compound & symmetry & case & method & remark & result & lab value \\
\hline
Y-124 (Y-124) & - & - & DFT-r2SCAN & - & wavenumber shift per unit pressure of the highest-lying mode 4.3 cm-1/GPa; Grüneisen parameter of the highest-frequency mode 0.79; smallest Gruneisen parameter of phonon modes at 50 cm-1 and above 0.54; bulk modulus (K) 112 GPa & bulk modulus = 120 GPa (adiabatic) \\
monoclinic TlSbP$_2$S$_6$ & P2$_1$, #4 & - & r²SCAN+rVV10 and r²SCAN & - & maximum longitudinal piezoelectric modulus e 0.41 C m⁻²; largest longitudinal piezoelectric modulus d 15.7 pC/N; largest shear piezoelectric strain coefficient 24.3 pC/N; hydrostatic piezoelectric strain coefficient (magnitude) 14.3 pC/N; longitudinal piezoelectric g constant maximised over direction 124 mV m/N; maximum k_t² 4.2 % & - \\
monoclinic Ga$_2$Se$_2$S & Cc, #9 & - & DFT-r2SCAN & - & elastic constant C$_{11}$ 55.5 GPa; elastic constant C$_{12}$ 15.1 GPa; elastic constant C$_{13}$ 19.4 GPa; elastic constant C$_{22}$ 47.6 GPa; elastic constant C$_{23}$ 25.9 GPa; elastic constant C$_{33}$ 101 GPa & - \\
FeS & Cmme & at 300 K & r²SCAN+rVV10 & - & κ$_{lat}$ 15 W/(m·K); lattice thermal conductivity without isotope scattering 15 W/(m·K); κ$_L$ at 100 nm grain size 8.6 W/(m·K); phononic thermal diffusivity 7.3 mm²/s; isochoric volumetric heat capacity 2.01 MJ/(m³ K); heat-capacity-weighted anharmonic linewidth-to-frequency ratio in percent 0.82 & FeS (phase not stated): thermal conductivity = 1.05 W/(m K) \\
monoclinic TaAlSrO$_5$ & C2/c, #15 & - & DFT-r2SCAN & - & Al–O nearest-neighbor distance 1.77 Å; Ta–O nearest-neighbor distance 1.95 Å; Sr–O nearest-neighbor distance 2.44 Å & - \\
zinc-blende cadmium monoxide & - & - & DFT-r2SCAN & - & Cd–O nearest-neighbor distance 2.20 Å & - \\
hexagonal barium monoferrite & P6$_3$22, #182 & - & r²SCAN+U & has imaginary modes; without LO-TO splitting & ω$_{max}$(Γ) 844 1/cm & - \\
monoclinic ZrSrSi$_2$O$_7$ & P2$_1$/c, #14 & at a temperature of 300 K & DFT-r2SCAN & - & cubic anharmonic force as a percentage of the harmonic force at classical thermal displacements 13; four-phonon share of heat-carrying phonon scattering in per cent 10; percentage contribution of tunneling to thermal conductivity 15 & - \\
orthorhombic lithium triniobate & Cmcm, #63 & holes in the valence band & r²SCAN + spin-orbit coupling & The holes are so heavy that they may hop rather than move in bands, which the calculation assumes & thermopower at 900 K for a doping level of 1e+18 cm⁻³ 822 μV/K; thermopower at 900 K for a doping level of 1e+19 cm⁻³ 624 μV/K; thermopower at 900 K for a doping level of 1e+20 cm⁻³ 425 μV/K; thermopower at 900 K for a doping level of 1e+21 cm⁻³ 226 μV/K & - \\
monoclinic ZrCrO$_4$ & P2/c, #13 & at a temperature of 600 K & r²SCAN+U & - & single-grain lattice thermal conductivity κ$_l$ (a axis, 100 nm grain) 4.4 W/(m·K); phonon thermal conductivity in the b direction inside one 100 nm grain 3.2 W/(m·K); intragrain lattice thermal conductivity along c for a grain size of 100 nm 4.5 W/(m·K) & - \\
orthorhombic PdTiGe & Pnma, #62 & holes in the valence band & r²SCAN + spin-orbit coupling & The undoped crystal's own electrons and holes change the coefficient by 10 μV/K or more up to 10²⁰ per cm³ at 300 K, up to 10²¹ at 600 K and up to 10²¹ at 900 K, and the second set's often at heavier doping and lower temperature too. Those values hang on the overlap, and on giving electrons and holes the same relaxation time. HSE06 gives these bands no gap & thermopower at 300 K for a doping level of 1e+18 cm⁻³ 21 μV/K; thermopower at 300 K for a doping level of 1e+19 cm⁻³ 24 μV/K; thermopower at 300 K for a doping level of 1e+20 cm⁻³ 51 μV/K; thermopower at 300 K for a doping level of 1e+21 cm⁻³ 70 μV/K & - \\
orthorhombic HgMg$_3$S$_4$ & Pmn2$_1$, #31 & holes in the valence band & HSE06 + spin-orbit coupling & - & thermopower at 600 K for a doping level of 1e+18 cm⁻³ 731 μV/K; thermopower at 600 K for a doping level of 1e+19 cm⁻³ 533 μV/K; thermopower at 600 K for a doping level of 1e+20 cm⁻³ 339 μV/K; thermopower at 600 K for a doping level of 1e+21 cm⁻³ 163 μV/K & - \\
Ba3MgIr2O9 & P-3m1 & - & DFT-r2SCAN & - & mean phonon frequency ⟨ω⟩ for Ba atoms 112 1/cm; mean phonon frequency ⟨ω⟩ for Mg atoms 281 1/cm; mean phonon frequency ⟨ω⟩ for Ir atoms 195 1/cm; mean phonon frequency ⟨ω⟩ for O atoms 391 1/cm & - \\
trigonal Y$_{6}$MnSi$_{2}$S$_{14}$ & #143 & - & r²SCAN and PBEsol+U & signs depend on the cell's orientation & piezoelectric coefficient d$_{11}$ 0.0 pC/N; piezoelectric coefficient d$_{14}$ 1.0 pC/N; piezoelectric coefficient d$_{15}$ 5.3 pC/N; piezoelectric coefficient d$_{22}$ 0.1 pC/N; piezoelectric coefficient d$_{31}$ 19.7 pC/N; piezoelectric coefficient d$_{33}$ -48.9 pC/N & - \\
KCd(CO3)F & P-6c2 & - & DFT-r2SCAN & - & energy above the hull (EAH) 0.0 meV/atom; cohesive energy (E$_{coh}$) 4.64 eV/atom; D$_{calc}$ 3.78 g/cm^3 & - \\
Na2Co(SeO4)2·2H2O & P-1 & at 300 K & r²SCAN+U & - & single-grain lattice thermal conductivity κ$_l$ (a axis, 100 nm grain) 2.1 W/(m·K); phonon thermal conductivity in the b direction inside one 100 nm grain 1.7 W/(m·K); intragrain lattice thermal conductivity along c for a grain size of 100 nm 1.2 W/(m·K) & - \\
monoclinic AlAgSeS & Cc, #9 & at a temperature of 300 K & DFT-r2SCAN & - & cubic anharmonic force as a percentage of the harmonic force at classical thermal displacements 20; four-phonon share of heat-carrying phonon scattering in per cent 27; percentage contribution of tunneling to thermal conductivity 15 & - \\
β-aluminum trifluoride & - & - & DFT-r2SCAN & - & average linear CTE at 100 K 4.0 10⁻⁶/K; average linear CTE at 200 K 8.4 10⁻⁶/K; average linear CTE at 300 K 11.1 10⁻⁶/K; average linear CTE at 400 K 12.5 10⁻⁶/K; average linear CTE at 500 K 13.4 10⁻⁶/K; average linear CTE at 700 K 14.2 10⁻⁶/K & - \\
MgZr2 & R-3m & - & DFT-r2SCAN & - & ħω_p,a 4.1 eV; Drude plasma energy ħω_p in the c direction 1.6 eV & - \\
tetragonal Cs$_2$ThAs$_2$O$_8$ & I4$_1$/amd, #141 & - & DFT-r2SCAN & - & energy above the hull (EAH) 0.0 meV/atom; cohesive energy (E$_{coh}$) 5.05 eV/atom; D$_{calc}$ 5.12 g/cm^3; formation energy per atom including spin-orbit coupling -2.295 eV/atom & - \\
tetragonal NiNaK$_2$F$_6$ & I4/mmm, #139 & - & r²SCAN+U and HSE06 & - & centre of the most intense infrared absorption band 491 1/cm; infrared intensity I$_{IR}$ of the strongest IR-active phonon 630 km/mol; total IR intensity 1625 km/mol; highest polar LO phonon frequency 685 1/cm & - \\
LiNbO3-type MgTiO3 & R3c & - & DFT-r2SCAN & - & average linear CTE at 100 K 2.2 10⁻⁶/K; average linear CTE at 200 K 5.9 10⁻⁶/K; average linear CTE at 300 K 7.8 10⁻⁶/K; average linear CTE at 400 K 8.8 10⁻⁶/K; average linear CTE at 500 K 9.3 10⁻⁶/K; average linear CTE at 700 K 9.7 10⁻⁶/K & MgTiO3 (R-3): linear thermal expansion coefficient = 9.2 10⁻⁶/K (313 to 673 K, commercial dielectric ceramic grade) \\
monoclinic SrGeV$_2$O$_8$ & C2/c, #15 & holes in the valence band & HSE06 + spin-orbit coupling & - & thermopower at 600 K for a doping level of 1e+18 cm⁻³ 766 μV/K; thermopower at 600 K for a doping level of 1e+19 cm⁻³ 567 μV/K; thermopower at 600 K for a doping level of 1e+20 cm⁻³ 369 μV/K; thermopower at 600 K for a doping level of 1e+21 cm⁻³ 172 μV/K & - \\
rhombohedral Fe$_3$TiSn$_2$P$_6$O$_{24}$ & R3, #146 & - & r²SCAN+U & - & ⟨ω$_{ph}$⟩ 470 1/cm; T$_D$ derived from the average phonon frequency 901 K; max. phononic bandgap width 256 1/cm; zero-point energy correction 87.4 meV/atom; specific heat at constant volume at 298 K 0.587 kJ/(kg K) & - \\
triclinic SnPF$_7$ & P1, #1 & - & r²SCAN+rVV10 and r²SCAN & signs depend on the cell's orientation & piezoelectric matrix element e$_{11}$ (stress-charge form) -0.95 C m⁻²; piezoelectric matrix element e$_{12}$ (stress-charge form) -0.18 C m⁻²; piezoelectric matrix element e$_{13}$ (stress-charge form) -0.17 C m⁻²; piezoelectric matrix element e$_{14}$ (stress-charge form) 0.07 C m⁻²; piezoelectric matrix element e$_{15}$ (stress-charge form) 0.14 C m⁻²; piezoelectric matrix element e$_{16}$ (stress-charge form) -0.11 C m⁻² & - \\
monoclinic diyttrium triselenide & C2/m, #12 & holes in the valence band & r²SCAN + spin-orbit coupling & - & thermopower at 300 K for a doping level of 1e+18 cm⁻³ 464 μV/K; thermopower at 300 K for a doping level of 1e+19 cm⁻³ 274 μV/K; thermopower at 300 K for a doping level of 1e+20 cm⁻³ 121 μV/K; thermopower at 300 K for a doping level of 1e+21 cm⁻³ 35 μV/K & - \\
triclinic Ag$_5$F$_7$ & P-1, #2 & - & DFT-r2SCAN & - & Ag–F nearest-neighbor distance 2.12 Å & - \\
monoclinic MnBiS$_2$Br & C2/m, #12 & at a temperature of 300 K & DFT-r2SCAN & - & median heat-carrier speed in the least thermally conductive direction 1.2 km s⁻¹; median lifetime of heat-carrying phonons along the direction of lowest thermal conductivity 16 ps & - \\
monoclinic NiS$_6$F$_2$ & C2/m, #12 & at a temperature of 300 K & r²SCAN+rVV10 & - & frequency ω at which the normalized cumulative κ$_L$ reaches 50% 67 1/cm; frequency ω at which the normalized cumulative κ$_L$ reaches 90% 160 1/cm & - \\
LaS2 & Pnma & at 600 K & DFT-r2SCAN & - & κ$_{lat}$ 1.5 W/(m·K); lattice thermal conductivity without isotope scattering 1.5 W/(m·K); κ$_L$ at 100 nm grain size 1.3 W/(m·K); phononic thermal diffusivity 0.86 mm²/s; isochoric volumetric heat capacity 1.74 MJ/(m³ K); heat-capacity-weighted anharmonic linewidth-to-frequency ratio in percent 3.8 & - \\
orthorhombic BeSiAsP & I2$_1$2$_1$2$_1$, #24 & - & HSE06 + spin-orbit coupling & - & n$_i$ at 900 K 5.3e+15 per cm³ & - \\
BiZnO2F & P4mm & electrons & HSE06 + spin-orbit coupling & - & thermopower at 600 K for a doping level of 1e+18 cm⁻³ -489 μV/K; thermopower at 600 K for a doping level of 1e+19 cm⁻³ -292 μV/K; thermopower at 600 K for a doping level of 1e+20 cm⁻³ -114 μV/K & - \\